Formula & Case & Theory & Remark & Change in s-orbital occupation in the atomic sphere relative to the same atom in the defect-free structure \\
\hline
amorphous In-Ga oxide (In:Ga = 2:1) & Ga atom (with a share of the trapped electrons; neighbours O at 1.80, 1.85 and 1.86 Å; nearest metal In at 2.63 Å; 3.66 Å from the defect) at interstitial H (charge -1; as a hydroxyl; nearest metals In at 2.6 Å, In at 2.6 Å, In at 2.6 Å, Ga at 2.8 Å and In at 2.9 Å) & r²SCAN & a learned potential made the glass; it may ionize in a larger cell; metals trap two of the electrons, and in HSE06 such forms are almost never as stable as charge +1 & 0.05 \\
amorphous mixed oxide of indium, gallium and zinc in the atomic proportions 3:1:1 & Zn atom (with a share of the trapped electrons; neighbours O at 1.96, 1.97 and 2.18 Å; nearest metal Zn at 2.51 Å; 1.55 Å from the defect) at an O vacancy with one H 2.1 Å away (charge -1; as H on metal; the missing O was bonded to 1 In and 3 Zn; the metals nearest to the vacant site are Zn at 1.6 Å, Zn at 1.9 Å, In at 2.0 Å, Zn at 2.7 Å and Zn at 3.3 Å) & r²SCAN & a learned potential made the glass; it may ionize in a larger cell; metals trap two of the electrons, and in HSE06 such forms are almost never as stable as charge +1 & 0.10 \\
amorphous InGaZnO4 with a low mass density of 5.24 g cm⁻³ & In atom (with a share of the trapped electrons; neighbours O at 2.16, 2.29, 2.30 and 2.50 Å; nearest metal In at 2.84 Å; 1.77 Å from the defect) at an O vacancy holding one H (charge -1; as H on metal; the missing O was bonded to 2 In and 1 Zn; nearest metals In at 1.5 Å, In at 1.8 Å, Zn at 2.1 Å, Ga at 3.3 Å and Zn at 3.5 Å) & r²SCAN & a learned potential made the glass; it may ionize in a larger cell; metals trap two of the electrons, and in HSE06 such forms are almost never as stable as charge +1 & 0.24 \\
amorphous mixed oxide of indium, gallium and zinc in the atomic proportions 1:3:6 & Zn atom (with a share of the trapped electrons; neighbours O at 1.97, 2.03 and 2.12 Å; nearest metal Zn at 2.53 Å; 1.76 Å from the defect) at an O vacancy holding one H (charge -1; as H on metal; the missing O was bonded to 1 In, 1 Ga and 2 Zn; nearest metals Zn at 1.6 Å, Zn at 1.8 Å, Ga at 2.2 Å, In at 2.3 Å and Zn at 2.6 Å) & r²SCAN & a learned potential made the glass; it may ionize in a larger cell; metals trap two of the electrons, and in HSE06 such forms are almost never as stable as charge +1 & 0.10 \\
amorphous In-Ga-O with In:Ga = 1:5 & Ga atom (with a share of the trapped electrons; neighbours O at 1.96, 2.01, 2.02 and 2.11 Å; nearest metal Ga at 2.45 Å; 3.15 Å from the defect) at interstitial H (charge -1; as a hydroxyl; nearest metals Ga at 2.3 Å, Ga at 2.8 Å, Ga at 2.8 Å, Ga at 2.8 Å and Ga at 3.2 Å) & r²SCAN & a learned potential made the glass; the structure isn't a minimum in HSE06; metals trap two of the electrons, and in HSE06 such forms are almost never as stable as charge +1 & 0.14 \\
amorphous mixed oxide of indium, gallium and zinc in the atomic proportions 2:1:3 & Ga atom (with a share of the trapped electrons; neighbours O at 1.88, 2.00, 2.08 and 2.13 Å; nearest metal In at 2.86 Å; 1.88 Å from the defect) at an O vacancy holding one H (charge -1; as H on metal; the missing O was bonded to 2 In and 1 Ga; nearest metals In at 1.9 Å, Ga at 1.9 Å, In at 2.4 Å, Zn at 2.6 Å and Zn at 3.3 Å) & r²SCAN & a learned potential made the glass; it may ionize in a larger cell; metals trap two of the electrons, and in HSE06 such forms are almost never as stable as charge +1 & 0.10 \\
amorphous In-Zn-O with In:Zn = 1:5 & Zn atom (with a share of the trapped electrons; neighbours O at 1.94, 1.95 and 2.07 Å; nearest metal Zn at 2.42 Å; 4.34 Å from the defect) at interstitial H (charge -1; as a hydroxyl; nearest metals Zn at 2.4 Å, Zn at 2.4 Å, In at 2.6 Å, Zn at 2.7 Å and In at 2.9 Å) & r²SCAN & a learned potential made the glass; it may ionize in a larger cell; metals trap two of the electrons, and in HSE06 such forms are almost never as stable as charge +1 & 0.05 \\
amorphous mixed oxide of indium, gallium and zinc in the atomic proportions 5:1:6 & Zn atom (with a share of the trapped electrons; neighbours O at 1.90, 1.94 and 2.04 Å; nearest metal In at 2.53 Å; 2.26 Å from the defect) at interstitial H (charge -1; as a hydroxyl; nearest metals Zn at 2.3 Å, Zn at 2.4 Å, Zn at 2.5 Å, In at 2.5 Å and Zn at 2.8 Å) & r²SCAN & a learned potential made the glass; it may ionize in a larger cell; metals trap two of the electrons, and in HSE06 such forms are almost never as stable as charge +1 & 0.06 \\
amorphous In-Ga-Zn oxide (In:Ga:Zn = 4:1:1) & In atom (with a share of the trapped electrons; neighbours O at 2.14, 2.18, 2.19, 2.19 and 2.38 Å; nearest metal In at 2.79 Å; 2.05 Å from the defect) at an O vacancy (charge 0; the missing O was bonded to 4 In; nearest metals In at 2.0 Å, In at 2.1 Å, In at 2.5 Å, In at 2.7 Å and Ga at 3.4 Å) & r²SCAN & a learned potential made the glass & 0.07 \\
amorphous In-Ga oxide (In:Ga = 1:1) & In atom (with a share of the trapped electrons; neighbours O at 2.06, 2.15 and 2.15 Å; nearest metal Ga at 2.57 Å; 1.32 Å from the defect) at an O vacancy (charge 0; the missing O was bonded to 1 In and 2 Ga; nearest metals In at 1.3 Å, Ga at 1.6 Å, In at 3.5 Å, Ga at 3.5 Å and Ga at 3.5 Å) & r²SCAN & a learned potential made the glass; includes a lasting rearrangement of the glass & 0.17 \\
amorphous Ga-Zn oxide (Ga:Zn = 5:1) & Ga atom (with a share of the trapped electrons; neighbours O at 1.87, 1.91 and 1.97 Å; nearest metal Ga at 2.40 Å; 1.56 Å from the defect) at an O vacancy holding one H (charge -1; as H on metal; the missing O was bonded to 3 Ga; nearest metals Ga at 1.6 Å, Ga at 1.7 Å, Ga at 2.1 Å, Ga at 3.2 Å and Ga at 3.6 Å) & r²SCAN & a learned potential made the glass; metals trap two of the electrons & 0.10 \\
amorphous In-Ga-Zn oxide (In:Ga:Zn = 1:4:1) & In atom (with a share of the trapped electrons; neighbours O at 2.15, 2.16, 2.23 and 2.32 Å; nearest metal Ga at 2.97 Å; 1.83 Å from the defect) at an O vacancy (charge 0; the missing O was bonded to 1 In and 2 Ga; nearest metals Ga at 1.8 Å, In at 1.8 Å, Ga at 2.6 Å, Ga at 3.3 Å and Ga at 3.3 Å) & r²SCAN & a learned potential made the glass & 0.12 \\